According to transition-state theory on r2SCAN+rVV10, the reaction O-H* + Mo(PhEt)2 → O-Mo(PhEt)(PhEt·H)* (Mo(PhEt)2 = bis(ethylbenzene)molybdenum) at a full inhibitor layer of ethanol (bound by EtOH + OH* → C2H5O* + H2O; 5.4 per nm²), less one molecule per cell, on a-Al2O3 with a surface OH coverage of 7.2 per nm² (surface cell area 1.11 nm², p = 10 Pa) (remark: not checked against measurements; a spectator ligand has slipped on or left its metal; an unconfirmed saddle; crowded by its periodic images; one patch of a glass that a learned potential made; the product can fall back, so it assumes a further step that takes 1 s; the slab has a lower form; with estimated vibrations) has a base-10 logarithm of the per-site net rate in s⁻¹ at 150 °C, assuming no competing reactions of -33.2, a base-10 logarithm of the per-site net rate in s⁻¹ at 250 °C, assuming no competing reactions of -30.0 and a base-10 logarithm of the per-site net rate in s⁻¹ at 350 °C, assuming no competing reactions of -27.8.
At the ωB97M-V//ωB97X-D3(BJ) level, the reactant complex of the gas-phase oxygen transfer Ir(EtCp) + N2O → IrO(EtCp) + N2 (triplet spin state) (remark: not checked against measurements; strong spin-orbit coupling is left out) shows an enthalpy minus the summed enthalpies of the isolated reactants, all at 298 K of -108.2 kJ mol⁻¹.
At the r2SCAN+rVV10//rev-vdW-DF2 level, CH2NH* dissociation into CH2* and NH* on Mo(110) (remark: not checked against measurements) shows a reaction energy relative to isolated adsorbed species, without coadsorbate interactions of -1.09 eV.
According to HSE06 hybrid DFT, a Si dangling bond (backed by two Ge and one Si) with added S near the interface of HfO2/SiO2 on Si0.75Ge0.25(001) strained to Si (0.6 Å into the Si0.75Ge0.25 from interface 4, the lower (001) face of Si0.75Ge0.25 against SiO2) (remark: one site in one model; a metastable level; a lower structure may be missing; the passivant also bonds to other atoms; this method missed its lab check) has an energy of the +1/0 transition level relative to the valence-band edge of Si0.75Ge0.25 of 0.23 eV.